DFT results

Lu3U2O10 (C2/m)
functional: r2SCAN+U
mean Bader charge (Lu): 2.25 e
mean Bader charge (U): 2.94 e
mean Bader charge (O): -1.27 e

CaPt2Au3 (P6/mmm)
functional: r²SCAN
mean Bader charge (Ca): 1.52 e
mean Bader charge (Pt): -0.45 e
mean Bader charge (Au): -0.21 e

C16H10N4O2 (P-1)
functional: r2SCAN+rVV10
mean Bader charge (C): 0.31 e
mean Bader charge (H): 0.09 e
mean Bader charge (O): -1.19 e
mean Bader charge (N): -0.86 e

NiCrTe4 (P2/m)
functional: r2SCAN+rVV10
mean Bader charge (Ni): 0.10 e
mean Bader charge (Cr): 0.93 e
mean Bader charge (Te): -0.26 e

La2YCu9 (R-3m)
functional: r²SCAN
mean Bader charge (La): 1.11 e
mean Bader charge (Y): 1.72 e
mean Bader charge (Cu): -0.44 e

Zr3Co4Ga2 (C2/m)
functional: r²SCAN
mean Bader charge (Zr): 1.45 e
mean Bader charge (Co): -0.93 e
mean Bader charge (Ga): -0.31 e

Na2MnTe3 (C2/m)
functional: r2SCAN+rVV10
mean Bader charge (Na): 0.84 e
mean Bader charge (Mn): 0.94 e
mean Bader charge (Te): -0.87 e

Ca3Au2Bi3 (Cmcm)
functional: r2SCAN+rVV10
mean Bader charge (Ca): 1.40 e
mean Bader charge (Au): -1.03 e
mean Bader charge (Bi): -0.72 e

YIrZn (P-62m)
functional: r²SCAN
mean Bader charge (Y): 1.71 e
mean Bader charge (Ir): -1.79 e
mean Bader charge (Zn): 0.08 e

Mn4Ta2O9 (Cc)
functional: r2SCAN+U
mean Bader charge (Mn): 1.55 e
mean Bader charge (Ta): 2.98 e
mean Bader charge (O): -1.35 e

Sr3In3Sn2 (Cmcm)
functional: r²SCAN
mean Bader charge (Sr): 1.32 e
mean Bader charge (In): -0.66 e
mean Bader charge (Sn): -0.99 e

V3Ni2Rh3 (Pmmm)
functional: r²SCAN
mean Bader charge (V): 1.01 e
mean Bader charge (Ni): -0.37 e
mean Bader charge (Rh): -0.77 e